DFT results

* RuAl$_3$ in P6$_3$/mmc: DFT-PBEsol computed band gap 0.0 eV
* CuAgZnSiSe$_2$Te$_2$ in C2: DFT-r2SCAN volume 25 Å³ per atom
* As$_8$Te$_3$ in R$\bar{3}$m, under 2 GPa: r2SCAN+D3(BJ) (remark: doubtful: the k-mesh, or the interpolation on it, may be too coarse) density of states within about 0.4 eV of the Fermi level 0.210 states/eV per atom
* Y$_4$Co$_3$Zn in Pmm2: DFT-PBEsol computed band gap 0.0 eV